First-principles data

| Crystal | Symmetry | System | Method | E_f [eV] |
|---|---|---|---|---|
| rhombohedral Ga2Al2AsSb3 | R3m, No. 160 | neutral Ga vacancy (V_{Ga}) (next to 4 Sb), 32 atoms per supercell, pure elements as reference | PET-OMat-S (machine-learned potential) | 2.04 |